SiO2 layer on the 4H-SiC(11-20) surface, Si vacancy (charge +2; 0.7 Å into the 4H-SiC from the interface; nearest its centre are C at 0.5 Å, O at 1.4 Å and C at 1.6 Å) in a stack / PBEsol on HSE06 geometries (remark: atoms' shifts narrowly missed their lab check; one small model of the interface; includes a wider rearrangement of the stack; atoms move off their sites) / initial-state C 1s binding energy shift due to the defect, for a single atom 3.1 Å from the defect centre: 0.89 eV / initial-state Si 2p binding energy shift due to the defect, for a single atom 3.2 Å from the defect centre: 1.87 eV / initial-state Si 2p binding energy shift due to the defect, for a single atom 3.3 Å from the defect centre: 0.96 eV / initial-state C 1s binding energy shift due to the defect, for a single atom 3.6 Å from the defect centre: 1.23 eV